Computed values

[DFT (LDA)] 2H-tungsten diselenide, Ge replacing W, 1 in every 18 substituted (remark: doubtful: it includes the strain energy of another functional's geometry): substitutional energy = 4.14 eV
[optB88-vdW] zinc-blende AlP (F-43m), Ir substituting for Al, 1 in 27 (remark: doubtful: it includes the strain energy of another functional's geometry): substitutional energy = 2.59 eV
[DFT (PBEsol)] MnCo2Ge (Fm-3m), Zn substituting for Mn, 1 in 8: substitutional energy = 0.43 eV
[optB88-vdW] In₂SnBi₂ (C2/m, #12), Mg replacing In (2-fold site), 1 in every 12 substituted (remark: doubtful: it includes the strain energy of another functional's geometry): substitutional energy = -0.14 eV
[SCAN+rVV10] CaF2-type cobalt disilicide, W replacing Si, 1 in every 16 substituted (remark: doubtful: it includes the strain energy of another functional's geometry): substitutional energy = 0.91 eV
[DFT (r2SCAN)] BaSiP₂O₈ (C2/m, #12), Br replacing O (4-fold site), 1 in every 24 substituted (remark: doubtful: two programs disagree under PBEsol): substitutional energy = 5.22 eV
[DFT (r2SCAN)] Tl₂PdCl₃Br (Amm2, #38), Se replacing Br, 1 in every 4 substituted (remark: doubtful: the run may have ended in a false, metastable or unconverged electronic or spin state): substitutional energy = 1.83 eV
[DFT (r2SCAN)] In₇P₂Sb₅ (P1, #1), S replacing Sb (site 5 of 5), 1 in every 10 substituted (remark: doubtful): substitutional energy = -0.22 eV
[AM05] tin disulfide (I4₁/amd, #141), Pd replacing Sn, 1 in every 8 substituted (remark: doubtful: it includes the strain energy of another functional's geometry): substitutional energy = 0.34 eV
[r²SCAN+SOC] Mg₃Zn₂ (C2/m, #12), Cu replacing Zn, 1 in every 12 substituted (remark: doubtful: it includes the strain energy of another functional's geometry): substitutional energy = -0.01 eV
[DFT (PBEsol)] Mn2CoAl (F-43m), In substituting for Co, 1 in 8 (remark: doubtful): substitutional energy = 2.64 eV
[hybrid DFT (HSE06)] FeRh2Se4 (P-1), Cu substituting for Fe, 1 in 4 (remark: doubtful: it includes the strain energy of another functional's geometry): substitutional energy = -0.83 eV
[DFT (PBEsol)] Y₂Pd₉Te (P4/mmm, #123), Pt replacing Pd (site 2 of 4), 1 in every 36 substituted: substitutional energy = -0.20 eV
[MS0] BaHfV₂O₈ (P-3m1, #164), W replacing vanadium, 1 in every 6 substituted (remark: doubtful: it includes the strain energy of another functional's geometry): substitutional energy = 2.51 eV
[DFT (LDA)] K₅PdO₂I (P4/mmm, #123), Ca replacing K (14-fold site), 1 in every 20 substituted (remark: doubtful: it includes the strain energy of another functional's geometry): substitutional energy = -0.65 eV
[hybrid DFT (HSE06)] PtCuZn₃Sn₂ (P6₃/mmc, #194), Mg replacing Sn, 1 in every 12 substituted (remark: doubtful): substitutional energy = -0.71 eV